Calculated properties

Formula & Space group & Case & Functional & Result \\
\hline
In2GaAlO6 (indium gallium aluminum oxide) & R3 & under biaxial strain of +1% in the (0001) plane & RPBE & CBM effective mass 0.20 mₑ \\
TaVN2 & Imm2 & on the lattice of TaNbN2 & PBE & calculated E$_{gap}$ 0.00 eV \\